Calculated properties

1. gaseous Rh(PMe3)⁻, anion of: (trimethylphosphine)rhodium: ωB97M-V//ωB97X-D3(BJ) (remark: more diffuse functions might bind the anion more; the ion is at best metastable) ground-state spin multiplicity 1
2. gas-phase ion-pair formation e⁻ + Nb(vinyl)F4 → NbF4⁻ + C2H3⁺ + e⁻: B2GP-PLYP-D3(BJ)//ωB97X-D3(BJ) (remark: not checked against measurements) thermochemical threshold energy at 0 K 9.78 eV
3. OH- and NH-terminated β-Si3N4(0001) (6.0 OH/nm², 6.0 NH/nm²), reaction N-H* + Hf(OtBu)4 → N-Hf(OtBu)3* + tBuOH (Hf(OtBu)4 = tetrakis(tert-butoxo)hafnium), supercell area 1.50 nm², p_gas = 10 Pa: transition-state theory on rev-vdW-DF2//r2SCAN+rVV10 (remark: this method missed its lab check on sticking probabilities; a higher saddle may lie on the way; the slab has a lower form; with estimated vibrations) log10 of the rate constant of the reaction from the adsorbed state in s⁻¹ (250 °C) -4.8
4. PO/CoSi2(111) (Si-terminated): rev-vdW-DF2 (remark: this method missed its lab check) formation energy (against H2O(g), PH3(g) and H2(g)) -1.23 eV
5. hydroxylated monoclinic HfO2 (-111) facet with 2.3 terminal OH and 2.3 μ-OH groups per nm², C atom (bonded to 3 H and Ga; C-Ga 1.99 Å; one of 2 alike) of intact adsorbed GaMe3, adsorbate coverage of 0.76 per nm²: r2SCAN ΔSCF on r2SCAN+rVV10 geometries (remark: not checked against measurements) core-level C 1s binding-energy shift (relative to C bonded to 3 H and Ga in gaseous GaMe3) -1.23 eV, initial-state part of the C 1s shift (relative to C bonded to 3 H and Ga in gaseous GaMe3) 0.09 eV, final-state (screening) part of the C 1s shift (relative to C bonded to 3 H and Ga in gaseous GaMe3) -1.32 eV
6. parallel bilayer of GaSe-type AlTe on InSe in AbbA BccB stacking, site order bottom to top, uppercase = anion, coherently strained layers: HSE06 on r2SCAN+rVV10 geometries (remark: not checked against measurements) calculated band gap 1.7 eV
7. gas-phase dissociation GeMe3(OSiMe3) → GeMe2(OSiMe3) + CH3: ωB97M-V//ωB97X-D3(BJ) (remark: not checked against measurements) bond dissociation energy at 0 K 3.44 eV
8. AlH(CH3)2I* → AlH(CH3)2* + I* on the Al-terminated Al3Ti(110) surface: harmonic transition-state theory on rev-vdW-DF2 (remark: this method missed its lab check on barriers; the path may not begin at the reactant's pose) log10 of the backward rate constant in s⁻¹ (300 °C, per site at unit coverages) 11.2
9. P21/c ZrO2 co-doped with 3.12% La and 3.12% Y on the cation sublattice, charge-compensated by vacancies on 1.56% of O sites, zero stress, one Zr30LaYO63 special quasirandom structure (SQS): DFT-r2SCAN (remark: not checked against measurements) energy relative to the polar Pca21 phase -32.7 meV per formula unit
10. a-InGaZnO4 obtained at a quenching rate of 270 K ps⁻¹, O atom (bonded to 1 Ga and 2 Zn; 3.01 Å from the defect) at an O vacancy (charge +2; the missing O was bonded to 1 Ga and 2 Zn; nearest metals Zn at 2.2 Å, Zn at 2.4 Å, Ga at 2.5 Å, Ga at 2.7 Å and Ga at 2.7 Å): DFT-r2SCAN (remark: not checked against measurements; a learned potential made the glass; includes a lasting rearrangement of the glass; without the cell's charged background, about 0.2 eV higher per unit of positive charge; with the core hole its sign may differ) initial-state O 1s binding-energy shift (relative to its element's mean in the defect-free film) -0.28 eV, initial-state O 1s binding-energy shift (relative to the same atom without the defect) 0.45 eV
11. one Se atom on free-standing pristine monolayer h-BN: RPBE-D3(0) on r2SCAN+rVV10 geometries (remark: r2SCAN+rVV10 missed the one such barrier measured; bonds of the sheet break open; the atom probably desorbs more easily than it passes; partly strain, at r2SCAN+rVV10's lattice constant) barrier to pass through the sheet from where it lands 7.04 eV
12. gas-phase reaction [Sc(NHMe)3]2 → 2 Sc(NHMe)3: a collision-limit estimate on ωB97M-V//PBE0-D3(BJ) (remark: not checked against measurements) log10 of an upper bound on the high-pressure rate constant in s⁻¹ (200 °C) -7.6, log10 of an upper bound on the high-pressure rate constant in s⁻¹ (300 °C) -2.8, log10 of an upper bound on the high-pressure rate constant in s⁻¹ (400 °C) 0.6